We ran r2SCAN on GdSb2O4I [P4/mmm, no. 123] and found that its formation enthalpy is -2.0 eV/atom.
When K2MgSi2N4 [C222, no. 21] is calculated with HSE06, the average volume per atom is 15 Å3/atom.
When Ba2SrI3Br3 [P-6, no. 174] is calculated with HSE06, the calculated minimum direct energy gap is 4.51 eV.
We ran r2SCAN+rVV10 on CoVO3 [Pnma] and found that its largest atomic magnetic moment is 2.39 Bohr magnetons, its saturation magnetization is 0.00 T and its magnetic energy difference ΔE = E_other − E_FM (lowest-energy other order) is -43 meV per magnetic atom.
We ran r2SCAN+rVV10 on ThZrCl8 [C2, no. 5] and found that its formation enthalpy is -2.3 eV/atom.
When SrSnCl4 [Pmc2_1, no. 26] is calculated with r2SCAN+rVV10, the formation enthalpy is -2.1 eV/atom.
We ran HSE06 on BaCaZr2O6 [R32, no. 155] and found that its calculated minimum direct energy gap is 5.26 eV.
When K2WTcO6 [R-3m, no. 166] (transition: Néel) is calculated with r2SCAN linear response, the Weiss temperature from linear-response exchange parameters is -1584 K, the energy width of the spin-wave dispersion from a linear-response (LR) calculation is 299 meV and the spin-wave velocity v_sw from linear-response theory is 111.2 km/s.
When FePd7 [P6_3/mmc, no. 194] is calculated with r2SCAN, the average volume per atom is 15 Å3/atom.
When BaAgP7 [P2_1, no. 4] is calculated with HSE06, the calculated energy gap is 2.2 eV.
When MgAl2Si2C4 [P-3m1, no. 164] is calculated with r2SCAN, the calculated density is 3.11 g/cc, the signed distance to the hull of all other phases (positive above) is 100 meV per atom and the atomization energy per atom is 5.55 eV/atom.
When Ba6Ni5O15 [R32] is calculated with r2SCAN, the formation enthalpy is -2.0 eV/atom.